Mg$_{3}$Ga$_{3}$N$_{5}$ (R3m, #160) / r2SCAN / minimum direct band gap in r2SCAN (starting point of the model) 1.53 eV